Calculated properties

Formula	Space group	System	Theory	μe in the photodiode [cm2/V·s]	Hole mobility in the photodiode [cm2/V·s]
AlGe8Sb	Imm2	-	AMSET (on HSE06's bands)	14737	5216.6
tetragonal Ga2GeSe	No. 122	wavelength: 940, thickness: 800, diameter: 10, bias: 2.8, gap: HSE06, bands: hse06	AMSET (on HSE06's bands)	2448.5	96.9
orthorhombic BaThO3 (barium thorium oxide)	No. 62	wavelength: 193, thickness: 2000, diameter: 80, bias: 5, gap: HSE06, bands: semilocal	AMSET (on r2SCAN's bands)	41.1	14.7
sillenite-type bismuth silicon oxide	-	wavelength: 248, thickness: 2000, diameter: 50, bias: 3, gap: HSE06, bands: semilocal	AMSET (on r2SCAN's bands)	12.3	5.2
tetragonal BaCd4Se2S3	No. 115	wavelength: 355, thickness: 2000, diameter: 80, bias: 5, gap: HSE06, bands: semilocal	AMSET (on r2SCAN's bands)	120.9	3.9
tetragonal Zn6Ge5SiAs12	No. 82	-	AMSET (on r2SCAN's bands)	9855.7	685.8
PdSiS3	C2/m	wavelength: 443, thickness: 2000, diameter: 50, bias: 3, gap: HSE06, bands: semilocal	AMSET (on r2SCAN's bands)	298.8	27.3
tetragonal MgBeS2	No. 122	wavelength: 248, thickness: 2000, diameter: 50, bias: 3, gap: HSE06, bands: semilocal	AMSET (on r2SCAN's bands)	153.3	25.3